Mn3GaN (Pm-3m) by r²SCAN → net magnetization 0.70 Bohr magnetons per atom
Ca2PtRhO6 (P21/c) by r²SCAN → net magnetization 0.00 Bohr magnetons per atom
LiF (P63/mmc) by r2SCAN+rVV10 → net magnetization 0.00 Bohr magnetons per atom
Sr2NiIrO6 (C2/m) by r2SCAN+U → net magnetization 0.00 Bohr magnetons per atom
CsPtO3 (P63/mmc) by vdW-DF3-opt2 → net magnetization 0.00 Bohr magnetons per atom
Lu2CS (R-3m) by HSE06 → net magnetization 0.00 Bohr magnetons per atom
Ca4MnO5 (Pmmn) by r2SCAN+U → net magnetization 0.00 Bohr magnetons per atom
Lu3AuO (Pm-3m) by r²SCAN → net magnetization 0.00 Bohr magnetons per atom